Simulation summary

Q: What does harmonic transition-state theory on RPBE//rev-vdW-DF2 give for the reaction Ta(CH3O)3(NH2)* → Ta(CH3OH)(CH3O)2(NH)* on N-terminated ε-TaN(10-11)?
A: The log10 of the forward rate coefficient in s⁻¹ at 200 °C is 2.0, the log10 of the forward rate coefficient in s⁻¹ at 300 °C is 4.1, the log10 of the forward rate coefficient in s⁻¹ at 400 °C is 5.5 and the log10 of the reverse rate coefficient in s⁻¹ at 300 °C is 9.0.

Task: estimate the ωB97X-D3(BJ) result for the product complex of the gas-phase silylation Hf(N(CH3)2)4 + SiH4 → Hf(N(CH3)2)3(SiH3) + HN(CH3)2 (2S+1 = 1).
Answer: Hf-N bond length (bond that breaks during the reaction) 2.48 angstrom, Mayer bond order of the reaction's scissile Hf–N bond 0.30, H-Si bond length (bond that breaks during the reaction) 3.16 angstrom, Mayer bond order of the reaction's scissile H–Si bond 0.00, Hf–Si separation for the bond created by the reaction 2.76 angstrom and Mayer bond order (MBO) of the Hf–Si bond created during the reaction 0.88